MnPt₆Rh [P4/mmm] / r2SCAN meta-GGA / dNN(Pt–Pt): 2.76 Å / shortest Mn–Pt distance: 2.77 Å / shortest Rh–Pt distance: 2.77 Å
Ga₃La₂Pt₄Zn [P4̄m2] / r2SCAN meta-GGA / La 5d PDOS per atom integrated over occupied states: 2.1 / DOS-weighted average of E − EF over occupied La 5d states: -2.88 eV / La 4f PDOS per atom integrated over occupied states: 0.2 / DOS-weighted average of E − EF over occupied La 4f states: -2.13 eV / Pt 5d PDOS per atom integrated over occupied states: 9.0 / DOS-weighted average of E − EF over occupied Pt 5d states: -3.64 eV
Al₂AsH₃O₇ [C2/m] / r²SCAN shifted to the HSE06 gap / long-wavelength limit of the optical refractive index n∞: 1.59 / ε∞: 2.52 / optical constant n at 589 nm: 1.60 / long-wavelength birefringence: 0.009 / birefringence at 589 nm: 0.009 / V-number: 71
H₆IrPbRb [P3m1] / r2SCAN meta-GGA / conduction-band effective mass parallel to the ab plane: 0.58 m₀ / effective mass of electrons along the crystallographic c axis: 3.4 m₀